formula, case, theory, remark, result
H_i in a-In-Si-Zn-O (In:Si:Zn = 3:1:2), "18 sampled sites that can trap electrons, Fermi level at the conduction band minimum", DD-PBE0, a learned potential made the glass; not checked against measurements, share of sites whose stable charge is +1 72 %; share of sites whose stable charge is -1 28 %
"O vacancy filled by one H in amorphous In-Sn-Zn oxide, In:Sn:Zn atomic ratio 4:1:1", "11 sampled sites that can trap electrons, Fermi level at the conduction band minimum", r²SCAN, a learned potential made the glass; not checked against measurements, share of sites whose stable charge is +1 100 %